First-principles data

## rhombohedral ordered Cd0.2Mg0.8S in R3m, rhombohedral
BLYP results
theoretical smallest direct gap: 2.196 eV